Within r2SCAN+rVV10, the band of the O-H stretch of weakly hydrogen-bonded OH bonded to two Al (the 2nd highest in wavenumber of 3 such; 2 modes per cell) at the reacting site after the step Ru(dmbd)(CO)3 → Ru(dmbd)(CO)2* + CO (dmbd = 2,3-dimethylbutadiene) on hydroxylated α-Al2O3(0001), with 15.3 bridging OH per nm² (1.4 nm² cell) (remark: such values missed their lab check in r2SCAN+rVV10; the product may have lower forms) is found to have a minimum harmonic wavenumber among the band's modes of 3791 cm⁻¹ and a ν̃_harm of the band's highest-wavenumber component of 3806 cm⁻¹.

The Sc-Y pair (Sc_{Al}–Y_{Al}) in wurtzite AlN [P6_3mc] (charge -1, spin 1/2, about C1 symmetry, nucleus: Al with 4 N at 1.86 to 1.93 Å, 3.04 Å from the atom with the most spin) was studied in PBEsol on HSE06 geometries, where its ²⁷Al C_Q equals -3.84 MHz and its Voronoi spin population of the atom equals 0.097 electrons.